First-principles data

reaction CH3N(CH2)CH3* + O* → CH3N(CH)CH3* + OH* on the Ru(0001) surface / r²SCAN+rVV10//rev-vdW-DF2 (remark: not checked against measurements) / energy change of the surface reaction, each species adsorbed on its own: 0.55 eV
monoclinic hafnium oxide, vacancy-mediated F diffusion on the O sublattice, path: the lowest for long-range travel within one plane, charge +3 / r2SCAN (remark: the pair may not be bound; not checked against measurements) / diffusion barrier: 1.43 eV
NiSi(010) (clean surface, Pnma indexing, b = shortest axis), surface Ni atom (bonded to H and 5 Si, and to Al of the adsorbate; 0.2 Å above the adsorbate-free surface's top heavy atom) beside intact adsorbed AlH3(NMe3), areal coverage of 0.89 per square nanometer / RPBE ΔSCF on r²SCAN+rVV10 geometries (remark: its lab check passed, but had no case like this; the thin slab distorts; the surface is metastable, as it has a lower form; its calibration, in a metal, may not carry over; at best metastable, as a reacted form is lower) / E_B(Ni 2p3/2) (E_F = 0, calibrated to one experimental line): 853.16 eV
amorphous In-Ga-Zn oxide (In:Ga:Zn = 5:1:3), O atom (bonded to 4 In at 2.10 to 2.28 Å), defect-free, quenched sample 3 / r²SCAN with semicore states (remark: such values missed their lab check; a learned potential made the glass) / electric quadrupole coupling constant C_Q of the O-17 nucleus: -2.86 MHz
isolated neutral Ar–Cu atom pair, lowest-lying state found, measured from the free-atom dissociation limit / scalar-relativistic Hartree-Fock (remark: not checked against measurements) / interatomic potential at 0.5 Å: 1007.0 eV / interatomic potential at 0.6 Å: 545.3 eV / interatomic potential at 0.7 Å: 301.1 eV / interatomic potential at 0.8 Å: 176.9 eV / interatomic potential at 0.9 Å: 110.3 eV / interatomic potential at 1 Å: 71.75 eV
polar orthorhombic (Pca21) Hf0.5Zr0.5O2 with Al on 6.25% of the cation sites and compensating vacancies on 1.56% of the O sites, (001) film at -1% biaxial strain, one quasi-random Hf15Zr15Al2O63 cell, single domain, axis 1 the long one and 3 along the polarization as counted from fluorite / r²SCAN+rVV10 (remark: not checked against measurements) / piezoelectric modulus d33,f of a laterally clamped film along the surface normal: -3.10 pm/V
CH3C(O)O* → CH2C(O)O* + H* on Cu(111) / RPBE//rev-vdW-DF2 (remark: not checked against measurements) / energy change of the surface reaction, each species adsorbed on its own: 1.67 eV
gas-phase dissociation HfMe2⁺ → HfMe⁺ + CH3 / ωB97M-V//ωB97X-D3(BJ) (remark: not checked against measurements; spin-contaminated) / ΔE_diss(0 K): 2.95 eV
the reaction CH3OH* → CH2OH* + H* on Rh(111) precovered with 6.0 Cl per nm², 1.01 nm² cell / harmonic transition-state theory on RPBE//rev-vdW-DF2 (remark: any barrier to entering the layer is left out) / base-10 logarithm of the reaction probability per incident gas molecule at 300 °C, if not blocked by the layer: -12.6
interstitial molecular N2 in amorphous In-Ga-Zn-O with In:Ga:Zn of 1:2:1, charge: 0, species: N2 molecule, metal–N bonds: none / r2SCAN (remark: a learned potential made the glass) / internuclear separation of the bonded N–N pair: 1.095 Å / highest local vibrational mode frequency of the defect (harmonic, frozen host): 2379 cm-1 / avg. Bader charge per atom of that N: -0.04 e
MeOH adsorbed on bare bixbyite In2O3(111), associative (non-dissociative) adsorption at 0.56 nm⁻² / r²SCAN+rVV10 / shortest interfacial O-In bond, adsorbate O to substrate In: 2.33 Å / d_min(H···O) of O-H···O hydrogen bonds, adsorbate H to acceptor: 1.76 Å / largest Δr(O–H) upon adsorption: 0.037 Å / largest Δr(C–O) upon adsorption: 0.016 Å / largest Δr(C–H) upon adsorption: -0.005 Å
single Fe atom on freestanding monolayer 1H-MoTe2 with a V_Mo defect / r²SCAN+rVV10 (remark: not checked against measurements; the atom falls into the opening, which then holds it; leaving the opening costs more) / out-of-plane migration barrier through the layer from the landing site: 0.00 eV
hafnon (hafnium silicate), Vac_Hf, charge -1, spin 1/2, about C1 symmetry, nucleus: Hf with 8 O at 2.09 to 2.28 Å, 4.23 Å from the atom with the most spin / PBEsol on HSE06 geometries (remark: this charge is never the stable one; the isotropic part lacks core polarization) / ¹⁷⁷Hf isotropic hyperfine parameter a_iso: -1.20 MHz / ¹⁷⁷Hf anisotropic hyperfine parameter b (A∥ = a + 2b): 0.16 MHz
isolated neutral Al–I atom pair, head-on impact, CM-frame energies, lowest electronic state obtained / scalar-relativistic r²SCAN (remark: not checked against measurements) / distance of closest approach at 1000 eV: 0.549 Å / distance of closest approach at 3000 eV: 0.3683 Å
electron-induced dipolar dissociation of gaseous SiCl2Br2 into Cl⁻ and SiClBr2⁺ / r²SCAN-D4//ωB97X-D3(BJ) (remark: not checked against measurements) / reaction threshold energy from thermochemistry at 0 K: 8.63 eV
XeF2 adsorbed on the fluorinated α-Al2O3(0001) surface with a bridging F density of 15.3 nm⁻², associative (non-dissociative) adsorption at 0.73 nm⁻² / r²SCAN+rVV10 / shortest nonbonded Xe···F distance between adsorbate Xe and surface F: 3.24 Å / largest Δr(Xe–F) upon adsorption: 0.007 Å